First-principles data

formula  symmetry  functional  remark  volume [Å³/atom]
Fe₂NiRu  P4/mmm, no. 123  PET-OMat-S (machine-learned potential)  not the ground state  12